First-principles data

r²SCAN+rVV10 gives the reaction Zr-O + NH3 → Zr-NH2 + H-O of one molecule with one Zr-O bond in amorphous-phase ZrO₂ (for one 2.04 Å Zr–O linkage taken as typical, its attacked Zr starting with 6 bonds to O and its outgoing O with 3 to Zr at 106° and 142° to the linkage, once the molecule has reacted) (remark: a learned potential made the glass; other bonds change too; the molecule splits at another bond first; the attacked bond doesn't fully break) a distance from the attacked Zr to the leaving O of 2.26 Å, a distance from the attacked Zr to the molecule's N of 2.15 Å, a distance from the molecule's N to the transferred H of 3.37 Å and a distance from the leaving O to the transferred H of 0.97 Å.

r²SCAN+rVV10 gives the reaction Zr-O + HF → Zr-F + H-O of one molecule with one Zr-O bond in Zr₂Al₂O₇ with an amorphous structure (at one 2.12 Å bond picked for a low transition state, with the attacked Zr bonded to 6 O, and the leaving O to 2 Al and 1 Zr at angles of 108° and 130° to the bond, in the product) (remark: a learned potential made the glass; other bonds change too; the molecule falls apart with no barrier; the attacked bond doesn't fully break) a distance from the attacked Zr to the leaving O of 2.29 Å, a distance from the attacked Zr to the molecule's F of 2.35 Å, a distance from the molecule's F to the transferred H of 1.75 Å and a distance from the leaving O to the transferred H of 0.98 Å.